First-principles data

[LDA] ordered Si0.5Ge0.25Sn0.25 in P-4m2: volume = 23.5 Å³/atom